[r2SCAN+rVV10] Ta(110)-supported Mg5 cluster, lowest-energy non-flat-lying structure: shortest Mg-Mg bond length in the cluster = 2.92 Å, d_min(Ta_surf) = 2.93 Å, sum of the Bader charges of the cluster atoms = 3.26 e, cluster-projected net spin moment, Hirshfeld scheme = 0.0 μ_B, metal–support adhesion energy of the whole cluster, with the free cluster held in its adsorbed shape (positive if bound) = 8.94 eV